{"compound": "amorphous oxide of Ga and Zn in the atomic ratio 2:1", "system": "Ga atom (bonded to 4 O; 3.67 Å from the defect) at an O vacancy (charge +2; the missing O was bonded to 2 Ga and 1 Zn; nearest metals Zn at 2.2 Å, Ga at 2.9 Å, Ga at 3.4 Å, Ga at 3.4 Å and Zn at 3.4 Å)", "method": "LAK on r2SCAN geometries", "remark": "such values missed their lab check; a learned potential made the glass; includes a lasting rearrangement of the glass; the sign means little, as η is near 1", "⁷¹Ga NMR quadrupolar coupling parameter C_Q [MHz]": 16.2}
{"compound": "amorphous 1:3:6 indium-gallium-zinc oxide", "system": "Ga atom (neighbours O at 1.82, 1.83 and 1.88 Å; H at 1.61 Å; nearest metal Zn at 2.91 Å; 1.61 Å from the defect) at an O vacancy holding two H (charge 0; as two H on metals; the missing O was bonded to 1 Ga and 3 Zn; nearest metals Ga at 1.6 Å, Zn at 2.1 Å, Zn at 2.2 Å, Zn at 2.7 Å and Zn at 3.4 Å)", "method": "DFT-r2SCAN", "remark": "such values missed their lab check; a learned potential made the glass", "⁷¹Ga NMR quadrupolar coupling parameter C_Q [MHz]": 8.4, "asymmetry parameter η of the electric field gradient tensor": 0.18}
{"compound": "amorphous oxide of Ga and Zn in the atomic ratio 5:1", "system": "Ga atom (bonded to 5 O at 1.83 to 2.05 Å), pristine structure from quench run 4", "method": "LAK on r2SCAN geometries", "remark": "such values missed their lab check; a learned potential made the glass", "⁷¹Ga NMR quadrupolar coupling parameter C_Q [MHz]": 13.7}
{"compound": "non-crystalline Ga2O3", "system": "Ga atom (bonded to 4 O and 1 H; to 5 O without the defect; 1.81 Å from the defect) at an O vacancy with one H 2.6 Å away (charge -1; as H on metal; the missing O was bonded to 4 Ga; the metals nearest to the vacant site are Ga at 1.5 Å, Ga at 1.8 Å, Ga at 2.3 Å, Ga at 2.3 Å and Ga at 3.3 Å)", "method": "DFT-r2SCAN", "remark": "such values missed their lab check; a learned potential made the glass; metals trap two of the electrons", "⁷¹Ga NMR quadrupolar coupling parameter C_Q [MHz]": -12.9, "asymmetry parameter η of the electric field gradient tensor": 0.64}
{"compound": "amorphous oxide of In and Ga in the atomic ratio 2:1", "system": "Ga atom (bonded to 4 O; 2.97 Å from the defect) at an O vacancy holding one H (charge -1; as H on metal; the missing O was bonded to 2 In and 1 Ga; nearest metals Ga at 1.6 Å, In at 1.9 Å, In at 2.4 Å, In at 3.1 Å and Ga at 3.1 Å)", "method": "DFT-r2SCAN", "remark": "such values missed their lab check; a learned potential made the glass; metals trap two of the electrons, and in HSE06 such forms are almost never as stable as charge +1; the sign means little, as η is near 1", "⁷¹Ga NMR quadrupolar coupling parameter C_Q [MHz]": 17.6, "asymmetry parameter η of the electric field gradient tensor": 0.99}
{"compound": "amorphous In-Ga oxide (In:Ga = 3:1)", "system": "Ga atom (bonded to 4 O at 1.83 to 1.87 Å), defect-free, quenched sample 6", "method": "r2SCAN with semicore states", "remark": "such values missed their lab check; a learned potential made the glass", "⁷¹Ga NMR quadrupolar coupling parameter C_Q [MHz]": -15.8}
{"compound": "amorphous oxide of Ga and Zn in the atomic ratio 1:1", "system": "Ga atom (bonded to 4 O; 1.98 Å from the defect) at an O vacancy (charge 0; the missing O was bonded to 2 Ga and 1 Zn; nearest metals Ga at 1.4 Å, Zn at 1.9 Å, Ga at 2.0 Å, Ga at 3.3 Å and Ga at 3.4 Å)", "method": "LAK on r2SCAN geometries", "remark": "such values missed their lab check; a learned potential made the glass", "⁷¹Ga NMR quadrupolar coupling parameter C_Q [MHz]": 21.0}
{"compound": "amorphous oxide of In and Ga in the atomic ratio 1:1", "system": "Ga atom (bonded to 4 O at 1.85 to 1.89 Å) (the higher in coupling of 2 such), pristine structure from quench run 5", "method": "LAK on r2SCAN geometries", "remark": "such values missed their lab check; a learned potential made the glass", "⁷¹Ga NMR quadrupolar coupling parameter C_Q [MHz]": 22.8}
{"compound": "amorphous In-Ga-Zn oxide (In:Ga:Zn = 1:3:2)", "system": "Ga atom (bonded to 4 O; 3.64 Å from the defect) at an O vacancy (charge 0; the missing O was bonded to 2 In, 1 Ga and 1 Zn; nearest metals In at 1.8 Å, Zn at 1.9 Å, In at 2.3 Å, Zn at 3.2 Å and Ga at 3.2 Å)", "method": "DFT-r2SCAN", "remark": "such values missed their lab check; a learned potential made the glass; includes a lasting rearrangement of the glass", "⁷¹Ga NMR quadrupolar coupling parameter C_Q [MHz]": -10.9, "asymmetry parameter η of the electric field gradient tensor": 0.59}
{"compound": "amorphous In-Ga-Zn oxide (In:Ga:Zn = 1:4:1)", "system": "Ga atom (bonded to 5 O; to 4 O without the defect; 3.27 Å from the defect) at interstitial H (charge -1; as a hydroxyl; nearest metals Ga at 2.4 Å, Ga at 2.7 Å, In at 2.8 Å, In at 3.0 Å and Ga at 3.1 Å)", "method": "LAK on r2SCAN geometries", "remark": "such values missed their lab check; a learned potential made the glass; metals trap two of the electrons, and in HSE06 such forms are almost never as stable as charge +1; the sign means little, as η is near 1", "⁷¹Ga NMR quadrupolar coupling parameter C_Q [MHz]": -16.4}
{"compound": "amorphous In-Ga oxide (In:Ga = 1:5)", "system": "Ga atom (bonded to 5 O; 2.53 Å from the defect) at an O vacancy (charge 0; the missing O was bonded to 1 In and 2 Ga; nearest metals In at 1.4 Å, Ga at 1.5 Å, Ga at 2.5 Å, In at 3.4 Å and Ga at 3.6 Å)", "method": "LAK on r2SCAN geometries", "remark": "such values missed their lab check; a learned potential made the glass", "⁷¹Ga NMR quadrupolar coupling parameter C_Q [MHz]": -24.4}
{"compound": "amorphous 1:2:1 indium-gallium-zinc oxide", "system": "Ga atom (bonded to 4 O; 3.27 Å from the defect) at interstitial H (charge +1; as a hydroxyl; nearest metals Ga at 2.3 Å, Ga at 2.6 Å, In at 2.7 Å, Ga at 2.8 Å and In at 3.0 Å)", "method": "HSE06 on r2SCAN geometries", "remark": "such values missed their lab check; a learned potential made the glass", "⁷¹Ga NMR quadrupolar coupling parameter C_Q [MHz]": 24.6}
{"compound": "amorphous 1:1:2 indium-gallium-zinc oxide", "system": "Ga atom (bonded to 4 O; 2.74 Å from the defect) at interstitial H (charge -1; as a hydroxyl; nearest metals Zn at 2.5 Å, Zn at 2.6 Å, Ga at 2.7 Å, In at 2.9 Å and Zn at 3.0 Å)", "method": "LAK on r2SCAN geometries", "remark": "such values missed their lab check; a learned potential made the glass; metals trap two of the electrons, and in HSE06 such forms are almost never as stable as charge +1; includes a lasting rearrangement of the glass", "⁷¹Ga NMR quadrupolar coupling parameter C_Q [MHz]": -7.9}
{"compound": "amorphous 2:3:1 indium-gallium-zinc oxide", "system": "Ga atom (bonded to 5 O; 3.58 Å from the defect) at interstitial H (charge -1; as H on metal; nearest metals Zn at 1.6 Å, Zn at 1.8 Å, In at 2.6 Å, Ga at 3.1 Å and Ga at 3.4 Å)", "method": "HSE06 on r2SCAN geometries", "remark": "such values missed their lab check; a learned potential made the glass; usually not the lowest form at this charge; includes a lasting rearrangement of the glass", "⁷¹Ga NMR quadrupolar coupling parameter C_Q [MHz]": 16.4}
{"compound": "amorphous 3:2:1 indium-gallium-zinc oxide", "system": "Ga atom (bonded to 4 O at 1.82 to 1.89 Å) (the higher in coupling of 2 such), pristine structure from quench run 5", "method": "LAK on r2SCAN geometries", "remark": "such values missed their lab check; a learned potential made the glass; the sign means little, as η is near 1", "⁷¹Ga NMR quadrupolar coupling parameter C_Q [MHz]": -10.7}
{"compound": "amorphous oxide of Ga and Zn in the atomic ratio 1:5", "system": "Ga atom (bonded to 4 O and 1 H; to 4 O without the defect; 1.84 Å from the defect) at an O vacancy holding one H (charge -1; as H on metal; the missing O was bonded to 1 Ga and 3 Zn; nearest metals Ga at 1.6 Å, Zn at 1.8 Å, Zn at 2.1 Å, Zn at 2.7 Å and Ga at 3.2 Å)", "method": "DFT-r2SCAN", "remark": "such values missed their lab check; a learned potential made the glass; metals trap two of the electrons, and in HSE06 such forms are almost never as stable as charge +1", "⁷¹Ga NMR quadrupolar coupling parameter C_Q [MHz]": -6.1, "asymmetry parameter η of the electric field gradient tensor": 0.65}
{"compound": "amorphous In-Ga-Zn oxide (In:Ga:Zn = 2:1:2)", "system": "Ga atom (bonded to 5 O; 3.45 Å from the defect) at interstitial H (charge +1; as a hydroxyl; nearest metals Zn at 2.5 Å, Zn at 2.5 Å, Ga at 2.5 Å, In at 2.7 Å and In at 3.2 Å)", "method": "DFT-r2SCAN", "remark": "such values missed their lab check; a learned potential made the glass; the sign means little, as η is near 1", "⁷¹Ga NMR quadrupolar coupling parameter C_Q [MHz]": -8.7, "asymmetry parameter η of the electric field gradient tensor": 0.94}
{"compound": "amorphous oxide of In and Ga in the atomic ratio 1:2", "system": "Ga atom (bonded to 4 O; 3.71 Å from the defect) at interstitial H (charge -1; as H on metal; nearest metals In at 1.9 Å, In at 2.0 Å, Ga at 3.2 Å, Ga at 3.2 Å and In at 3.5 Å)", "method": "DFT-r2SCAN", "remark": "such values missed their lab check; a learned potential made the glass; usually not the lowest form at this charge; includes a lasting rearrangement of the glass", "⁷¹Ga NMR quadrupolar coupling parameter C_Q [MHz]": 22.6, "asymmetry parameter η of the electric field gradient tensor": 0.81}
{"compound": "amorphous oxide of Ga and Zn in the atomic ratio 1:2", "system": "Ga atom (bonded to 4 O; 1.92 Å from the defect) at an O vacancy (charge +2; the missing O was bonded to 1 Ga and 2 Zn; nearest metals Ga at 1.9 Å, Zn at 2.6 Å, Zn at 3.0 Å, Ga at 3.0 Å and Zn at 3.6 Å)", "method": "LAK on r2SCAN geometries", "remark": "such values missed their lab check; a learned potential made the glass", "⁷¹Ga NMR quadrupolar coupling parameter C_Q [MHz]": 25.1}
{"compound": "amorphous In-Ga-Zn oxide (In:Ga:Zn = 1:1:4)", "system": "Ga atom (bonded to 4 O; 3.56 Å from the defect) at an O vacancy holding one H (charge +1; as H on metal; the missing O was bonded to 1 In and 3 Zn; nearest metals Zn at 1.8 Å, Zn at 1.8 Å, Zn at 2.0 Å, In at 2.4 Å and Ga at 3.6 Å)", "method": "HSE06 on r2SCAN geometries", "remark": "such values missed their lab check; a learned potential made the glass; the sign means little, as η is near 1", "⁷¹Ga NMR quadrupolar coupling parameter C_Q [MHz]": 10.3}
{"compound": "non-crystalline InGaZnO4", "system": "Ga atom (bonded to 4 O; 3.86 Å from the defect) at an O vacancy (charge +2; the missing O was bonded to 1 In and 2 Zn; nearest metals Zn at 2.0 Å, In at 2.2 Å, Zn at 2.4 Å, Ga at 2.7 Å and Ga at 2.7 Å)", "method": "DFT-r2SCAN", "remark": "such values missed their lab check; a learned potential made the glass", "⁷¹Ga NMR quadrupolar coupling parameter C_Q [MHz]": 10.5, "asymmetry parameter η of the electric field gradient tensor": 0.79}